According to DFT-r2SCAN, NdPtSiF (P4/nmm) has a ρ of 9.24 g cm⁻³, an E_hull (compound itself excluded from the hull) of 197 meV atom⁻¹ and an electronic DOS g(EF) of 0.48 per eV per atom. According to DFT-r2SCAN, In3AsS3 (Amm2) (remark: or more) has a highest hole effective mass in any crystal direction of 50 m_e. At the DFT-PBEsol level, Ni4Be3Si3 (P-3m1) shows an average volume per atom of 11 Å^3/atom. At the r²SCAN+rVV10 level, altaite (PbTe) shows a wavenumber of the softest optical phonon of 36 cm⁻¹ and an ω_max(Γ) with LO–TO splitting of 119 cm⁻¹. At the r²SCAN+rVV10 level, Sn2OF2 (P21/m) shows a ρ of 5.94 g cm⁻³, an E_hull (compound itself excluded from the hull) of 18 meV atom⁻¹ and a cohesive energy (E_coh) of 4.34 eV/atom. As measured, Sn2OF2 (C2/m) has a density of 5.11 g/cm³ (single crystal, measured density). According to DFT-r2SCAN, Nb2CuZn3 (R-3m) has a ρ of 8.53 g cm⁻³, an E_hull (compound itself excluded from the hull) of 9 meV atom⁻¹, a cohesive energy (E_coh) of 3.70 eV/atom and an electronic DOS g(EF) of 0.57 per eV per atom. At the r²SCAN+rVV10 level, KAlAs2 (Fmmm) shows a heat of formation of -0.4 eV/atom. At the phonons at Γ and the response to a field (r²SCAN) level, BeICl (I212121) (temperature: 300, bands: hse06, carriers: holes, doping: 19) shows a static relative permittivity supplied to AMSET of 4.9 and an effective energy of the polar optical phonons of 56 meV. According to DFT-PBE, NbFeSb half-Heusler has a ρ of 8.50 g cm⁻³, an E_hull (compound itself excluded from the hull) of -131 meV atom⁻¹ and a cohesive energy (E_coh) of 5.21 eV/atom. According to r²SCAN+rVV10, AgScSe2 (P-3m1) has a heat of formation of -1.3 eV/atom. According to PBEsol, harmonic, half-Heusler ErAuPb has a mean force constant of Au (PBEsol) of 118 N/m. According to an optimally tuned hybrid (PBE-based), Cu2BeGeS4 (I-42m) has a tuned fraction of short-range exact exchange of 25.0 % and a Wannier spread Ω of the orbital used for tuning of 0.83 Å².